When LiBaBi in P-6m2, #187 is calculated with PET-MAD-S 1.6 (machine-learned potential) (remark: without LO-TO splitting), the highest phonon wavenumber at q = 0 (without LO–TO splitting) is 318 cm⁻¹.
We ran DFT (PBEsol) on RaPbSO6 in P312 and found that its isotropic shear modulus μ (Hill approximation) is 33.58 GPa, its E_VRH is 89.83 GPa, its elastic tensor component C11 is 176.7 GPa, its elastic tensor component C12 is 105.3 GPa and its elastic tensor component C13 is 49.51 GPa.